Computed values

Cl/Ge(111), reaction AsH3(g) + Cl* → AsH2* + HCl(g) (exchange with a surface group; the two bonds swap partners) at a surface Ge atom, periodic surface cell, 1.25 nm² by r2SCAN+rVV10 (remark: not checked against measurements) => E_ads of the unreacted molecule (negative = bound) -0.10 eV, net reaction energy including product desorption, from separated reactants to separated products -0.07 eV, reaction energy excluding product desorption (separated reactants to adsorbed products) -0.24 eV, product desorption energy 0.17 eV
chlorine-passivated silicon (001) 2×1 surface having SB steps with rebonded edge atoms, reaction GeH2(g) + Cl* → GeH2Cl* (insertion in a surface bond) at a surface Si atom that is rebonded to a step, periodic surface cell, 4.73 nm² by HSE06-D3(BJ)//r2SCAN+rVV10 with a ωB97M-V cluster correction (remark: not checked against measurements) => E_ads of the unreacted molecule (negative = bound) -1.09 eV, reaction energy relative to the separated reactants -1.79 eV
amorphous SiO2 with 4.1 OH per nm², etch step (*O)3SiCl + HF(g) → (*O)2SiClF + *OH (HF breaking the Si-O back bond), at the Si that starts bonded to O at 1.61, O at 1.63, O at 1.64 and Cl at 2.01 Å, whose 1.64 Å bond breaks, 1.45 nm² cell by HSE06-D3(BJ)//r2SCAN+rVV10 with a ωB97M-V cluster correction (remark: not checked against measurements; one patch of a glass that a learned potential made; one site of one small amorphous model; the surface is metastable, as it has a lower form) => adsorption energy ΔE_ads of the unreacted species (more negative = more strongly bound) -0.63 eV, reaction energy from separated reactants to product -1.18 eV
hydroxylated α-Al2O3 substrate, (0001) face, bridging OH site density 15.3 nm⁻², reaction O-H* + HfBr4 → O-HfBr3* + HBr (first ligand exchange), periodic surface cell, 1.37 nm² by RPBE//r2SCAN+rVV10 (remark: not checked against measurements) => E_ads of the unreacted molecule (negative = bound) -0.55 eV, net reaction energy including product desorption, from separated reactants to separated products -0.24 eV, E_rxn at the most stable site found (separated products vs. separated reactants) -0.57 eV, reaction energy excluding product desorption (separated reactants to adsorbed products) -0.32 eV, product desorption energy 0.08 eV
H-covered Si(001)-2×1, reaction SiHCl(g) + H* → SiH2Cl* (insertion in a surface bond) at a surface Ge atom next to Ge, 2.36 nm² cell by RPBE//r2SCAN+rVV10 (remark: not checked against measurements) => E_ads of the unreacted molecule (negative = bound) -0.27 eV, reaction energy relative to the separated reactants -1.93 eV
otherwise hydrogen-terminated 4H-SiC(0001) surface with steps one bilayer high, reaction H2(g) + Cl* → H* + HCl(g) (exchange with a surface group; the two bonds swap partners) at a surface C atom at a step's edge, adjacent C-H group, surface supercell of 2.62 nm² by r2SCAN+rVV10 (remark: not checked against measurements) => E_ads of the unreacted molecule (negative = bound) -0.05 eV
(0001) surface of β-Si3N4 terminated by OH (6.0 nm⁻²) and NH (6.0 nm⁻²), etch step (*N)SiF3 + HCl(g) → *NH + SiClF3(g) (HCl breaking the last Si-N back bond; once the site has reacted with 2 HF), supercell cross-section 1.50 nm² by r2SCAN+rVV10 (remark: not checked against measurements; the reference surface relaxed to a lower form; the surface is metastable, as it has a lower form) => adsorption energy ΔE_ads of the unreacted species (more negative = more strongly bound) -0.45 eV, reaction energy ΔEr (free reactants → free products) -0.18 eV, final-state energy relative to the separated reactants (products still adsorbed) -0.51 eV, desorption energy of the gas-phase product 0.32 eV
hydroxylated anatase TiO2(001) with 4.7 terminal OH/nm², reaction O-H* + InMe3 → O-InMe2* + CH4 (first ligand exchange), periodic surface cell, 1.28 nm² by HSE06-D3(BJ)//r2SCAN+rVV10 (remark: not checked against measurements) => E_ads of the unreacted molecule (negative = bound) -1.06 eV, E_rxn at the most stable site found (separated products vs. separated reactants) -2.34 eV
otherwise H-covered Si(001)-2×1, with one P atom just under the site, reaction Si2H6(g) → SiH3* + SiH3* (dissociative adsorption) at the two atoms of one dimer (bare Si and bare Si), 2.36 nm² cell by RPBE//r2SCAN+rVV10 (remark: not checked against measurements) => E_ads of the unreacted molecule (negative = bound) 0.36 eV, reaction energy relative to the separated reactants -0.92 eV
HfO2 (amorphous, bare surface), reaction HfCl4 → HfCl3* + Cl* (dissociative adsorption), slab area 1.19 nm² per cell by r2SCAN+rVV10 (remark: not checked against measurements; includes a rearrangement of the surface; one patch of a glass that a learned potential made) => binding energy of the reactant to the surface (negative if bound) -2.82 eV
bare MgO(100), reaction HfCl4 → HfCl3* + Cl* (dissociative adsorption), 1.41 nm² cell by rev-vdW-DF2//r2SCAN+rVV10 (remark: not checked against measurements) => E_ads of the unreacted molecule (negative = bound) -2.04 eV
(010) surface of fluorinated β-Ga2O3, 11.6 F atoms/nm², ligand transfer F* + SiCl4 → Cl* + SiFCl3, which hands Cl to a top Ga atom (originally bonded to 3 F and 2 O; already with 1 Cl in place of as many F), 1.37 nm^2 surface supercell by ωB97M-V//r2SCAN+rVV10 (remark: not checked against measurements; the surface is metastable, as it has a lower form) => adsorption energy E_ads prior to reaction, with negative values for exothermic adsorption -0.70 eV, reaction energy ΔE = E(separated products) − E(separated reactants) -0.54 eV, E(adsorbed products) − E(separated reactants) -1.18 eV, E_des of the gaseous product 0.64 eV